Task: estimate the r2SCAN result for tetragonal W$_2$B (ditungsten boride) in I4/mcm, No. 140.
Answer: formation energy -0.3 eV/atom
In experiments on it, the formation enthalpy is -65.3 kJ/mol, or -0.226 eV/atom (tetragonal C16 CuAl2-type, 298 K).

Task: estimate the r²SCAN+U+rVV10 result for trigonal MnNbCl$_6$ (manganese niobium chloride) in P-31c, No. 163.
Answer: formation energy -1.5 eV/atom

Q: What does r²SCAN+U give for spinel zinc indate?
A: The formation energy is -1.8 eV/atom.

Q: What does r²SCAN+rVV10 give for Zn2Sn2SbP3 in C2?
A: The formation energy is -0.2 eV/atom.

Task: estimate the r2SCAN result for hexagonal Pr-Pd-In compound PrPdIn in P-62m, No. 189.
Answer: formation energy -0.9 eV/atom

Q: What does r²SCANh give for triclinic Ag$_{16}$Zn$_8$SbSi$_7$O$_{32}$ in P1, No. 1?
A: The formation energy is -1.5 eV/atom.

Task: estimate the r²SCAN+rVV10 result for tetragonal W-Cu-Al compound W$_2$CuAl$_5$ in P4/mmm, No. 123.
Answer: formation energy -0.2 eV/atom

Task: estimate the r2SCAN result for triclinic Mg$_2$AlAsN$_4$ in P1, No. 1.
Answer: formation energy -0.9 eV/atom

Q: What does HSE06 give for tetragonal Sr$_4$As$_2$S in I-42d, No. 122?
A: The formation energy is -1.5 eV/atom.

Q: What does r2SCAN give for Ni2In-type MnPtGa?
A: The formation energy is -0.7 eV/atom.

Task: estimate the HSE06+D3 result for monoclinic Rb$_2$Cd$_3$SnP$_4$ (rubidium cadmium tin phosphide) in Cm, No. 8.
Answer: formation energy -0.3 eV/atom

Task: estimate the r²SCAN+rVV10 result for tetragonal MgGa$_2$GeN$_4$ in I-42m, No. 121.
Answer: formation energy -0.7 eV/atom

Q: What does r2SCAN give for hexagonal Hf$_2$Fe$_3$Si (hafnium iron silicide) in P6$_3$/mmc, No. 194?
A: The formation energy is -0.5 eV/atom.

Q: What does r2SCAN give for trigonal Ca$_7$Cu$_{16}$MnS$_{16}$ (calcium copper manganese sulfide) in P-3m1, No. 164?
A: The formation energy is -1.0 eV/atom.

Q: What does r²SCAN+rVV10 give for cubic Sc$_3$InO (scandium indium oxide) in Pm-3m, No. 221?
A: The formation energy is -1.6 eV/atom.

Task: estimate the r²SCAN+rVV10 result for orthorhombic Ba$_2$InO (barium indium oxide) in Cmcm, No. 63.
Answer: formation energy -1.6 eV/atom

Q: What does r2SCAN give for cubic Mg$_3$SbN in Pm-3m, No. 221?
A: The formation energy is -0.8 eV/atom.

Task: estimate the r²SCAN+rVV10 result for monoclinic LiNdS$_2$ (lithium neodymium sulfide) in P2$_1$/c, No. 14.
Answer: formation energy -2.1 eV/atom

Task: estimate the r2SCAN result for hexagonal Sr-Cu-Al compound SrCu$_2$Al$_3$ in P6/mmm, No. 191.
Answer: formation energy -0.3 eV/atom

Task: estimate the r2SCAN result for Pb2IrO6 in Pnnm.
Answer: formation energy -1.0 eV/atom

Task: estimate the r²SCAN+U result for monoclinic Hf$_2$GeO$_6$ in C2/m, No. 12.
Answer: formation energy -3.1 eV/atom

Task: estimate the r2SCAN result for ZrCoGe3 in Cmmm.
Answer: formation energy -0.4 eV/atom

Q: What does r2SCAN give for Rb2Ti6O13 in C2/m?
A: The formation energy is -3.2 eV/atom.

Q: What does r²SCAN+rVV10 give for tetragonal La$_2$BiTe (lanthanum bismuth telluride) in I4$_1$/amd, No. 141?
A: The formation energy is -1.6 eV/atom.

Task: estimate the r2SCAN result for rhombohedral Dy-Ho-Ir compound Dy$_2$Ho$_2$Ir$_3$ in R-3m, No. 166.
Answer: formation energy -1.0 eV/atom

Q: What does r2SCAN give for orthorhombic Co-Pd compound CoPd$_2$ in Immm, No. 71?
A: The formation energy is 0.0 eV/atom.

Q: What does r2SCAN give for tetragonal Y-Zr-Pd compound YZrPd$_6$ in P4/mmm, No. 123?
A: The formation energy is -0.9 eV/atom.

Q: What does r²SCAN+D4 give for trigonal Au-Bi compound AuBi$_2$ in P-3m1, No. 164?
A: The formation energy is 0.0 eV/atom.

Q: What does r2SCAN give for Ca11Al14O32 in C2?
A: The formation energy is -3.3 eV/atom.

Task: estimate the r2SCAN result for orthorhombic Ga$_2$HfO$_5$ (gallium hafnium oxide) in Cmcm, No. 63.
Answer: formation energy -2.6 eV/atom

Q: What does r2SCAN give for triclinic Y$_{36}$TaW$_5$O$_{72}$ (yttrium tantalum tungsten oxide) in P-1, No. 2?
A: The formation energy is -3.6 eV/atom.

Task: estimate the r2SCAN result for AgCuZnSnTe4 in I-4.
Answer: formation energy -0.3 eV/atom